DFT results

1. densified amorphous SiO2, one CH4 molecule, at one cell's bottleneck, in a ring of 9 Si and 9 O atoms, centred 2.17 Å from the nearest atom of the undisturbed glass, closest contact H to O 2.05 Å: transition-state theory on r2SCAN+rVV10 (remark: not checked against measurements; the glass is a bond-switching model; uncertain by an order of magnitude or more; a real film may be far more permeable) log10 of the permeability in mol/(m s Pa) (that cell's, dilute gas, 25 °C) -62.3, log10 of the permeability in mol/(m s Pa) (that cell's, dilute gas, 200 °C) -45.2, log10 of the permeability in mol/(m s Pa) (that cell's, dilute gas, 400 °C) -36.4, log10 of the permeability in mol/(m s Pa) (that cell's, dilute gas, 900 °C) -27.5